compound; symmetry; functional; formation enthalpy [eV per atom]; expt.
Hg4TeSe3; Pmn21; r²SCAN+rVV10; -0.2; -
tetragonal Ru2Si3; P-4c2; DFT-r2SCAN; -0.6; -
CaC2O2N2 (calcium cyanate); Cc; r²SCAN+rVV10; -1.4; -
AlCrCl6; C2; r²SCAN+U; -1.6; -
Mg2PtO4; P4322; r²SCAN+rVV10; -2.1; -
CaTiF6; Fm-3m; DFT-r2SCAN; -3.9; -
Li4BiInO6; C2; DFT-r2SCAN; -1.8; -
Sr2Zn2As3; C2/m; DFT-HSE06; -0.9; -
GeMoO4; I41md; r²SCANh; -1.9; -
cubic boron arsenide; F-43m; r²SCAN+rVV10; -0.1; -
TiVO4; I41md; r²SCAN+U; -2.9; -
Lu4Ni2C5; Pmm2; DFT-r2SCAN; -0.5; -
Fe7Ge3; C2/m; DFT-r2SCAN; 0.0; -
LiSc2Mg8; C2/m; DFT-r2SCAN; 0.0; -
Sr2N (strontium subnitride); R-3m; rev-vdW-DF2; -0.7; -
Nd5Se7; C2/m; DFT-r2SCAN; -2.2; -
1T-molybdenum disulfide; -; optB86b-vdW; -0.7; MoS2 (hexagonal, P63/mmc): formation enthalpy -275.7 kJ/mol (298 K)
BaPdAs2; Cmcm; DFT-r2SCAN; -0.9; -
Cd3TeO6 (cadmium orthotellurate); P21/c; DFT-r2SCAN; -1.3; -
MnPtF6; R-3; DFT-r2SCAN; -2.1; -
KBa2Nb3O9; P-3m1; DFT-r2SCAN; -3.0; -
VB2O4; C2/c; r²SCAN+U+rVV10; -2.5; -
RbZnAuS2; Cmme; DFT-r2SCAN; -0.9; -
TiSn4O10; P-421m; r²SCAN+rVV10; -2.2; -